Simulation summary

Hf-site Ga complexed with Zr-site Y in ordered Hf0.5Zr0.5O2 in No. 7 (polar orthorhombic phase, Hf and Zr in alternate (001) planes, charge 0, atom: Ga with 6 O at 1.87 to 2.30 Å, part of the defect) was studied in DFT-r2SCAN, where its ground-state q_Bader(Ga) equals 1.98 e.